Calculated properties

formula; symmetry; system; functional; remark; formation energy [eV]
Nb4AsP3; Cm; neutral P vacancy (site 2 of 3), 24-atom cell, from the pure elements; AM05; doubtful: it includes the strain energy of another functional's geometry; 4.76
Al2GaO6Sc; No. 146; neutral H in an interstitial position, 40-atom cell, from the pure elements; GGA-PBEsol; -; 2.83
Cl3PY2; No. 123; neutral Cl interstitial, 24-atom cell, from the pure elements; r²SCAN; -; -0.15
AlAsGaSb; No. 6; neutral Al on the As site (site 2 of 2), 32-atom cell, from the pure elements; MACE-MPA-0 (machine-learned potential); -; 1.73